| Formula | Case | Theory | Result |
|---|---|---|---|
| gaseous Mg(C5Me5)2 | - | PBE0-D3(BJ) | r(Mg-C) between the central atom and the ligand 2.298 Å; IAO atomic charge at the Mg center 1.79 e; net Bader charge on the Mg center 1.69 e |
| gaseous Mg(tBu)Cl⁺ | doublet, cation of: (tert-butyl)chloromagnesium | ωB97X-D3(BJ) | distance from the magnesium centre to a ligand carbon atom 2.202 Å; Mg–Cl distance 2.127 Å; C–Mg–Cl angle 175 deg |
| gaseous MgCp⁺ | singlet, cation of: (cyclopentadienyl)magnesium | ωB97X-D3(BJ) | distance from the magnesium centre to a ligand carbon atom 2.211 Å |